r2SCAN+rVV10 predicts that AgCuS<sub>2</sub>C<sub>2</sub>O<sub>6</sub>F<sub>6</sub> (R3) (remark: doubtful: it includes the strain energy of another functional's geometry) has a formation energy per atom of -1.35 eV/atom.
PET-OMAD-S (machine-learned potential) gives MgSiN2 (P3m1) a formation energy per atom of -0.96 eV/atom.
SevenNet-0 (machine-learned potential) predicts that Al<sub>3</sub>Ga<sub>2</sub>N<sub>3</sub>P<sub>2</sub> (R3m) has a formation energy per atom of -0.57 eV/atom.
r2SCAN+rVV10 predicts that cubic spinel Zn2GeO4 (Fd-3m) has a formation energy per atom of -1.77 eV/atom.